Calculated properties

1. Pb₃Cd₅S₈ in P3m1: PET-OMat-S (machine-learned potential) cell volume per atom 29.5 Å3/atom
2. Cs2GeF2Br2Cl2 in Fmmm: HSE06 computed E_gap 4.03 eV